Within r2SCAN + harmonic transition-state theory, a regular As-As bond near the Al2O3/As-terminated In0.5Ga0.5As(001) interface (1.2 Å into the In0.5Ga0.5As from interface 2, the lower As-terminated (001) face of In0.5Ga0.5As against Al2O3, total charge 0, reaction: among the atoms of As-As + HF, a step that breaks As-H, As-As and Al-F and forms As-As, As-H, Al-O, Al-F, O-Al and Al-F) (remark: one path at one site in one model; a more direct path may be much lower; only H's modes are counted, with one too many at the saddle; no tunnelling; not checked against measurements) is found to have a factor by which the forward reaction is faster with hydrogen than with deuterium at 125 °C of 0.6, a factor by which the forward reaction is faster with hydrogen than with deuterium at 400 °C of 0.8, a kr,H/kr,D at 125 °C of 0.6 and a kr,H/kr,D at 400 °C of 0.8.
Within r2SCAN + harmonic transition-state theory, a dangling bond of Ge3≡Ge• type near the Ge(001)/GeO2 interface (0.9 Å into the Ge from interface 1, total charge 0, reaction: among the atoms of Ge• + NH3, a step that breaks Ge-Ge and N-H and forms Ge-H and Ge-N) (remark: one path at one site in one model; a more direct path may be much lower; may include a change elsewhere in the stack; more than one step, with one saddle converged; only H's modes are counted; no tunnelling; not checked against measurements) is found to have a factor by which the forward reaction is faster with hydrogen than with deuterium at 125 °C of 5.3 and a factor by which the forward reaction is faster with hydrogen than with deuterium at 400 °C of 2.7.
Within r2SCAN + harmonic transition-state theory, a dangling bond of O3≡Si• type near the Si(001)/SiO2 interface (3.1 Å into the amorphous SiO2 from interface 1, total charge 0, reaction: Si• + HCl → Si-Cl + H) (remark: one path at one site in one model; only H's modes are counted, with one too many at the saddle; no tunnelling; not checked against measurements) is found to have a factor by which the forward reaction is faster with hydrogen than with deuterium at 125 °C of 2.2, a factor by which the forward reaction is faster with hydrogen than with deuterium at 400 °C of 1.5, a kr,H/kr,D at 125 °C of 0.7 and a kr,H/kr,D at 400 °C of 0.9.
an O vacancy near the interface of amorphous SiO2 on monolayer MoS2 (8.0 Å into the amorphous SiO2 from interface 1, total charge 0, reaction: Si-Si + H2 → Si-H + H-Si) was studied in r2SCAN+rVV10 + harmonic transition-state theory (remark: one path at one site in one model; may include a change elsewhere in the stack; only H's modes are counted; no tunnelling; not checked against measurements), where its factor by which the forward reaction is faster with hydrogen than with deuterium at 125 °C equals 1.7, its factor by which the forward reaction is faster with hydrogen than with deuterium at 400 °C equals 1.9, its kr,H/kr,D at 125 °C equals 2.4 and its kr,H/kr,D at 400 °C equals 1.8.
a Si dangling bond (backed by three N) near the interface of Si3N4 on the polar faces of Al0.25Ga0.75N (1.0 Å into the amorphous Si3N4 from interface 2, the N face, (000-1), of Al0.25Ga0.75N against Si3N4, total charge 0, reaction: Si-H + H2O → Si-OH + H2) was studied in r2SCAN + harmonic transition-state theory (remark: one path at one site in one model; only H's modes are counted; no tunnelling; not checked against measurements), where its factor by which the forward reaction is faster with hydrogen than with deuterium at 125 °C equals 4.5, its factor by which the forward reaction is faster with hydrogen than with deuterium at 400 °C equals 2.6, its kr,H/kr,D at 125 °C equals 2.3 and its kr,H/kr,D at 400 °C equals 2.1.
Within r2SCAN + harmonic transition-state theory, V_O near the SiO2/polar-face 4H-SiC interface (model 3) (0.7 Å into the amorphous SiO2 from interface 1, the Si face, (0001), of 4H-SiC against SiO2, total charge 0, reaction: among the atoms of Si-Si + H2, a step that breaks H-H and forms Si-H and Si-H) (remark: one path at one site in one model; a more direct path may be much lower; only H's modes are counted; no tunnelling; not checked against measurements) is found to have a factor by which the forward reaction is faster with hydrogen than with deuterium at 125 °C of 1.8, a factor by which the forward reaction is faster with hydrogen than with deuterium at 400 °C of 1.9, a kr,H/kr,D at 125 °C of 2.6 and a kr,H/kr,D at 400 °C of 1.9.
a regular Ga-O bond in the near-interface region of SiO2 on the polar surfaces of GaN (0.0 Å into the GaN from interface 1, the Ga face, (0001), of GaN against SiO2, total charge 0, reaction: Ga-O + H2 → Ga-H + H-O) was studied in r2SCAN + harmonic transition-state theory (remark: one path at one site in one model; an end point may not be fully relaxed; only H's modes are counted; no tunnelling; not checked against measurements), where its factor by which the forward reaction is faster with hydrogen than with deuterium at 125 °C equals 1.5, its factor by which the forward reaction is faster with hydrogen than with deuterium at 400 °C equals 1.7, its kr,H/kr,D at 125 °C equals 2.7 and its kr,H/kr,D at 400 °C equals 2.0.
an O vacancy near the interface of SiO2 on strain-relaxed Si0.25Ge0.75(001) (0.1 Å into the Si0.25Ge0.75 from interface 1, total charge 0, reaction: Si-Si + H2 → Si-H + H-Si) was studied in r2SCAN + harmonic transition-state theory (remark: one path at one site in one model; may include a change elsewhere in the stack; the reactants have a lower arrangement; only H's modes are counted; no tunnelling; not checked against measurements), where its factor by which the forward reaction is faster with hydrogen than with deuterium at 125 °C equals 2.0 and its factor by which the forward reaction is faster with hydrogen than with deuterium at 400 °C equals 2.0.
vacant O site near the boundary between HfO2 and GaN(0001) (0.8 Å into the amorphous HfO2 from interface 1, the Ga face, (0001), of GaN against HfO2, total charge +1, reaction: H in the O vacancy → the vacancy + H on a nearby anion) was studied in r2SCAN + harmonic transition-state theory (remark: one path at one site in one model; only H's modes are counted; no tunnelling; not checked against measurements), where its factor by which the forward reaction is faster with hydrogen than with deuterium at 125 °C equals 1.7 and its factor by which the forward reaction is faster with hydrogen than with deuterium at 400 °C equals 1.5.